crystal, case, functional, remark, result
S replacing Si at the N-terminated TiN(111)/C54 TiSi₂(001) coincidence interface, "replacing Si at a distance of 2.8 Å from the interface plane, one solute per 1.38 nm², 7:19 surface-cell ratio, relative rotation 4.2°, TiN under -3.1% and -3.6% strain, lattice constants a < b < c", r2SCAN, "not checked against measurements; an idealized interface, with no sites tried inside the TiN", segregation energy relative to a substitutional site in bulk TiSi₂ (negative = favorable segregation) -0.65 eV
chlorine-terminated Ge(001)-2×1 surface, "neutral Pb atom on Ge's site, periodic surface cell, 1.28 nm²", rev-vdW-DF2//r2SCAN+rVV10, r2SCAN+rVV10 missed its lab check, "segregation energy from layer 9 to layer 6, negative if favorable -0.02 eV"